{"compound": "the reaction H2* → 2 H* on Rh(111) precovered with 2.5 (MeCp) per nm²", "system": "1.57 nm² cell", "method": "rev-vdW-DF2", "remark": "this method missed its lab check on clean surfaces' barriers; any barrier to entering the layer is left out; no saddle, as the path falls straight to the products", "barrier along the proposed path, relative to the gas-phase reactant [eV]": -0.03}
{"compound": "SiH2I2(ads) → SiHI2(ads) + H(ads) on WSi2(112) (tetragonal, Si termination, Cl precoverage 8.0 nm⁻²)", "system": "1.24 nm² cell", "method": "RPBE//rev-vdW-DF2", "remark": "the layer has a lower arrangement that the search missed; the surface itself rearranges; counts from the reactant's rearranged layer; the top may be too high, as its layer is in a higher form than the reactant's; may include a further rebuilding of the surface; no saddle was found on the path", "barrier along the proposed path, relative to the gas-phase reactant [eV]": 2.36, "change in peak energy of the proposed reaction pathway from the clean surface, both referenced to the gas phase [eV]": 1.89}